Compound	Symmetry	Functional	Enthalpy of formation [eV atom⁻¹]	lab value
(BF$_{3}$)(PF$_{3}$)	P2$_{1}$3, cubic	r2SCAN+rVV10	-2.73	-
SnAs	P6$_{3}$/mmc, hexagonal	r2SCAN+rVV10	-0.06	-
VWMo	P3m1, trigonal	DFT (r2SCAN)	-0.11	-
TiNiP	Pnma, orthorhombic	DFT (r2SCAN)	-1.13	-
CdInPS	R3m, rhombohedral	r2SCAN+rVV10	-0.56	-
Li$_{2}$Pb$_{2}$Te$_{3}$	R$\bar{3}$m, rhombohedral	r2SCAN+rVV10	-0.76	-
Al$_{2}$CrTi$_{2}$O$_{8}$	Pc, monoclinic	r2SCAN+U	-3.08	-
Er$_{2}$O$_{2}$Se	P$\bar{3}$m1, trigonal	DFT (r2SCAN)	-3.48	-
AlC2P	Pmc21	DFT (r2SCAN)	-0.09	-
Ir$_{3}$In$_{3}$Ge$_{4}$	Im$\bar{3}$m, cubic	DFT (r2SCAN)	-0.33	-
Cu$_{3}$NiPd$_{2}$O$_{6}$	I4$_{1}$22, tetragonal	DFT (r2SCAN)	-0.78	-
Ta$_{3}$Ni$_{2}$Be$_{7}$	R$\bar{3}$m, rhombohedral	DFT (r2SCAN)	-0.29	-
Au$_{3}$Hg	Pm$\bar{3}$m, cubic	DFT (PBEsol)	0.01	Au3Hg (phase not stated): formation enthalpy -2.5 kJ/mol
Hg$_{2}$Se$_{5}$	C2, monoclinic	r2SCAN+rVV10	-0.10	-
Ti$_{2}$IrCuGe$_{2}$	I$\bar{4}$2d, tetragonal	DFT (r2SCAN)	-0.61	-
Ra$_{8}$Hg$_{4}$Sn$_{3}$Bi	Pmm2, orthorhombic	DFT (r2SCAN)	-0.63	-
Ta$_{2}$VB$_{3}$O$_{12}$	I4$_{1}$/amd, tetragonal	DFT (r2SCAN)	-2.72	-
Cu$_{8}$Zn$_{3}$GeS$_{12}$	Cm, monoclinic	DFT (r2SCAN)	-0.49	-
CrTiN$_{2}$	Cmcm, orthorhombic	DFT (r2SCAN)	-1.19	-
LiSr$_{2}$AlSi$_{2}$	Ibam, orthorhombic	DFT (PBEsol)	-0.45	-
GaAl4N5	P3m1	DFT (r2SCAN)	-1.43	-
Cu$_{2}$CdSnSe$_{3}$S	Cm, monoclinic	DFT (r2SCAN)	-0.47	-
Lu$_{3}$Ga$_{2}$Al$_{3}$O$_{12}$	Ia$\bar{3}$d, cubic	r2SCANh	-3.27	-
CuPt2TiO7	P-1	hybrid DFT (HSE06)	-1.22	-